formula  space group  method  density of states at the Fermi level [per eV per atom]
Fe2Pt8Ga  C2/m  r2SCAN meta-GGA  0.65
Ca2FePt3Ge4  P-4m2  r2SCAN meta-GGA  0.40
L12 yttrium trialuminide  -  r2SCAN meta-GGA  0.27
Mg8IrBi2  C2/m  r2SCAN meta-GGA  0.28